First-principles data

Q: What does DD-PBE0 on HSE06 geometries give for cadmium on the gallium site complexed with cadmium on the gallium site in gallium nitride (charge -1, spin 1/2, about Cs symmetry, nucleus: Ga with 4 N at 1.90 to 1.96 Å, 3.09 Å from the atom with the most spin)?
A: The CQ(⁶⁹Ga) is -9.82 MHz and the local spin population from Voronoi analysis is -0.003 electrons.